At the r2SCAN level, bcc W asymmetric Σ75 (3 4̄ 0)/(2 1̄1 10) GB, 52.2° misorientation, with interstitial O (site ranked 1 of 117 by stability with a machine-learned interatomic potential (1 = most stable), 0.66 solute atoms/nm²) shows a shortest O–W interatomic distance of 2.06 Å, a Bader-analysis charge state of the oxygen solute (negative = electrons gained) of -1.29 e and a volume of the O solute's Voronoi cell of 12.4 Å³.